First-principles data

CH2C(CH2)NH adsorbed on Hf/N-terminated HfN(100) / rev-vdW-DF2 / shortest C–Hf bond length between adsorbate and surface: 2.38 angstrom / shortest N–Hf bond length between adsorbate and surface: 2.28 angstrom / C–H bond length in the adsorbate: 1.10 angstrom / longest C–C bond in the adsorbed species: 1.46 angstrom / C–N bond length in the adsorbate: 1.37 angstrom / N–H bond length in the adsorbate: 1.03 angstrom